First-principles data

[HSE06] Mn3Sb4N4H10O2S8 (P-1): calculated band gap Eg = 2.12 eV
[r²SCAN] Au2Pd4Cr (P1): calculated band gap Eg = 0.00 eV
[r²SCAN] RuUCd2O8 (Cmmm): calculated band gap Eg = 0.00 eV
[r2SCAN+rVV10] Rb2LiScCl6 (Fm-3m): calculated band gap Eg = 4.22 eV